First-principles data

According to LDA, a (100)-oriented surface of PtZr₂Si₂ in P4/mbm, tetragonal (thickness t = 9.5 Å) has a density of states within about 0.2 eV of the Fermi energy of 0.577 states/eV per atom.
At the LDA level, a (010)-oriented surface of HgSn₅Se₆ in C2/m, monoclinic (thickness t = 6.3 Å) shows an E_vac − E_F of 4.47 eV.
At the r2SCAN level, SrGeN₂ in P2₁/c, monoclinic shows an effective mass of electrons of 0.31 m_0.
According to r2SCAN, a (001)-oriented surface of GaAuNi₂ in Pmma, orthorhombic (thickness t = 12.3 Å) has a density of states within about 0.2 eV of the Fermi energy of 0.499 states/eV per atom.
According to r²SCAN+rVV10, a V_{Sr}⁰ center in BiSrAs in Cmcm, orthorhombic (periodic cell with 30 atoms) (remark: doubtful) has a density of states within about 0.4 eV of the Fermi energy of 0.366 states/eV per atom.
At the BEEF-vdW level, a (110)-oriented surface of Fe₂NiSe₄ in C2/m, monoclinic (thickness t = 9.9 Å) (remark: doubtful) shows a density of states within about 0.2 eV of the Fermi energy of 0.700 states/eV per atom, a near-E_F spin polarization of -4.30 % and a largest atomic spin magnetic moment of 2.580 μ_B.
At the PBEsol level, TlNa₄I₅ in Immm, orthorhombic shows a computed VBM–CBM gap of 2.95 eV.
According to PBEsol, a neutral Mo vacancy (site 1 of 2) in MoN in P63/mmc (32-atom cell) has a density of states within about 0.4 eV of the Fermi energy of 0.385 states/eV per atom.
According to r2SCAN, Ni3PdCu2Sn2 in Pn-3m (remark: doubtful: the cell and its end members may not have kept one structure) has a formation energy referenced to the Fm3̄m phases of Ni₂CuSn and Pd₂CuSn of 36.94 meV per atom.
At the PBEsol+DMFT level, Pd₆FeY in P4/mmm, tetragonal shows a maximum long-time d-shell magnetic moment in the paramagnetic phase of 3.034 μ_B and a highest instantaneous on-site magnetic moment of the d electrons of 3.135 μ_B.
At the HSE12 level, TiNbNi2Zn2 in P-3m1 shows a density of states within about 0.2 eV of the Fermi energy of 0.312 states/eV per atom.
At the HISS level, TiTa₂Ba₃O₉ in P3̄m1, trigonal shows a computed VBM–CBM gap of 0.00 eV.
According to PBEsol, the (110) surface of MgScZnIn in F-43m (12.0 Å film) has a surface energy of 0.97 J m-2.
At the r²SCAN+rVV10 level, a neutral F interstitial in NaSnGaF6 in P312 (27-atom cell) shows a computed largest gap near E_F of 2.406 eV and a computed HOMO-LUMO gap of 0.916 eV.
At the AM05 level, IrMgSrO₆ in P312, trigonal shows a density of states within about 0.4 eV of the Fermi energy of 0.548 states/eV per atom.
According to r2SCAN, Ga₃YAs₄ in Pmm2, orthorhombic has a volume per atom of 25.4 Å³ per atom.